formula & symmetry & case & functional & remark & result & lab value \\
\hline
monoclinic Sc$_{2}$Ta$_{2}$AlGa$_{3}$Si$_{4}$ & No. 5 & - & DFT-PBE & - & density of states within about 0.4 eV of the Fermi level 0.645 states/eV per atom; energy of mixing from ScTaGa2Si2 and ScTaAl2Si2 in the C2 structure 0.897 meV/atom & - \\
VTa3Si4 & Pmm2 & W substituting for Ta (site 2 of 3), 16.7% W & DFT (r2SCAN) & - & density of states within about 0.4 eV of the Fermi level 0.427 states/eV per atom & - \\
Zr2AlN & P63/mmc & - & DFT (LDA) & - & density of states within about 0.4 eV of the Fermi level 0.374 states/eV per atom & - \\
hcp Li & P63/mmc & neutral Li interstitial, 48-atom cell & DFT-PBE & - & density of states within about 0.4 eV of the Fermi level 0.443 states/eV per atom & - \\
ZrTi$_{2}$Se$_{6}$ & - & two-dimensional crystal & RPBE & doubtful & density of states within about 0.4 eV of the Fermi level 0.208 states/eV per atom & - \\
cubic CsNaF$_{3}$ & No. 221 & - & SCAN & doubtful & density of states within about 0.4 eV of the Fermi level 1.120 states/eV per atom & - \\
orthorhombic Ca$_{2}$SnGe & No. 38 & - & r2SCAN+D3(BJ) & - & density of states within about 0.4 eV of the Fermi level 0.406 states/eV per atom & - \\
tetragonal LiFeP & No. 129 & Pt$_\text{Fe}$ defect, on 1 of 8 sublattice sites & DFT (LDA) & - & density of states within about 0.4 eV of the Fermi level 0.396 states/eV per atom & - \\
PtCuAl4 & P4/mmm & Co substituting for Cu, 1 in 4 & SCAN & - & density of states within about 0.4 eV of the Fermi level 0.387 states/eV per atom & - \\
SnGe & P3m1 & Ti substituting for Sn (site 2 of 3), 1 in 12 & DFT-PBEsol & - & density of states within about 0.4 eV of the Fermi level 0.267 states/eV per atom & - \\
fcc gold & - & - & RPBE & - & density of states within about 0.4 eV of the Fermi level 0.309 states/eV per atom; shear modulus (Hill average) 17.75 GPa; Young's modulus (Hill average) 50.61 GPa; elastic constant C11 124.3 GPa; elastic constant C12 107.2 GPa; elastic constant C44 28.76 GPa & shear modulus 27 GPa (approximate value), Young's modulus 79 GPa (fcc, 293 K, annealed), C11 187 GPa (fcc, single crystal), C12 157 GPa (fcc, single crystal, 298 K), C44 43.6 GPa (single crystal, 298 K) \\
hexagonal Cu$_{6}$GaSn & No. 187 & Zn$_\text{Ga}$ defect, on 1 of 6 sublattice sites & DFT (r2SCAN) & - & density of states within about 0.4 eV of the Fermi level 0.270 states/eV per atom & - \\
hexagonal TaWS$_{4}$ & No. 187 & - & SCAN & - & density of states within about 0.4 eV of the Fermi level 0.323 states/eV per atom & - \\
Nb2Mo4IrPt & Pm & neutral Nb vacancy (site 1 of 2), 32-atom cell & DFT (r2SCAN) & - & density of states within about 0.4 eV of the Fermi level 0.918 states/eV per atom & - \\
hexagonal Ba$_{5}$Al$_{5}$Pb & No. 187 & neutral V$_\text{Al}$ defect (4-fold site), 33-atom supercell & MS2 & - & density of states within about 0.4 eV of the Fermi level 0.422 states/eV per atom & - \\
trigonal Ti$_{3}$Ta$_{3}$Al$_{2}$C$_{4}$ & No. 164 & - & LAK & - & density of states within about 0.4 eV of the Fermi level 0.263 states/eV per atom & - \\